[r2SCAN] Cl at the Σ3 symmetric tilt GB (coherent twin, plane (112), axis [11̄0]) in bcc W, sitting substitutionally on W positions, solute excess counted as 2.71 solute atoms per nm²: smallest distance between an chlorine atom and any tungsten atom = 2.39 Å, Bader charge qB of the Cl impurity = -0.80 e, extra boundary-normal displacement of the grains compared with the clean boundary (positive = expansion) = 0.02 Å